Computed values

formula; symmetry; case; functional; remark; hole eff. mass (directional harmonic avg.) [m_0]
HfZrSiGeO8; I-4m2; +1.2% biaxial strain in the (001) plane; DFT (PBE); doubtful; 2.565